| Compound | Space group | Functional | Result |
|---|---|---|---|
| Ni₄O₅Zn | C2/m, No. 12 | Boltzmann equation in r2SCAN+U | proportion of κ_lat due to intermode phonon tunnelling at 300 K (Boltzmann transport, r²SCAN+U) 3.20 %; average phonon linewidth-to-frequency ratio at 300 K from the Boltzmann transport equation with r2SCAN+U 2.12 % |
| Mg6NiO8 | Fm-3m | Boltzmann equation in r2SCAN+U | proportion of κ_lat due to intermode phonon tunnelling at 300 K (Boltzmann transport, r²SCAN+U) 3.62 %; κ_lat anisotropy ratio (max/min) at 300 K from BTE calculations using r2SCAN with a Hubbard U correction 1.00; lattice thermal conductivity along the least conductive direction at 300 K (BTE, r2SCAN+U) 20.51 W m-1 K-1; average phonon linewidth-to-frequency ratio at 300 K from the Boltzmann transport equation with r2SCAN+U 0.71 %; Tr(κph)/3 at 300 K from the phonon Boltzmann equation at the r2SCAN+U level 20.51 W m-1 K-1 |
| O₆Pt₂Ti | Pnnm, No. 58 | Boltzmann equation in r2SCAN+U | proportion of κ_lat due to intermode phonon tunnelling at 300 K (Boltzmann transport, r²SCAN+U) 2.22 %; κ_lat anisotropy ratio (max/min) at 300 K from BTE calculations using r2SCAN with a Hubbard U correction 2.96; lattice thermal conductivity along the least conductive direction at 300 K (BTE, r2SCAN+U) 13.95 W m-1 K-1; average phonon linewidth-to-frequency ratio at 300 K from the Boltzmann transport equation with r2SCAN+U 1.69 %; Tr(κph)/3 at 300 K from the phonon Boltzmann equation at the r2SCAN+U level 24.07 W m-1 K-1 |
| Cu₂O₄Zn | I4₁/amd, No. 141 | Boltzmann equation in r2SCAN+U | proportion of κ_lat due to intermode phonon tunnelling at 300 K (Boltzmann transport, r²SCAN+U) 2.11 %; κ_lat anisotropy ratio (max/min) at 300 K from BTE calculations using r2SCAN with a Hubbard U correction 4.60; lattice thermal conductivity along the least conductive direction at 300 K (BTE, r2SCAN+U) 7.15 W m-1 K-1; average phonon linewidth-to-frequency ratio at 300 K from the Boltzmann transport equation with r2SCAN+U 1.18 %; Tr(κph)/3 at 300 K from the phonon Boltzmann equation at the r2SCAN+U level 24.32 W m-1 K-1 |